First-principles data

compound; symmetry; case; method; mean NN distance [Å]; average distance from the Ag site to its 6 nearest neighbors [Å]
Ag3LuBr6; R3; on the lattice of Na3LuBr6; DFT-r2SCAN; 2.679; 3.067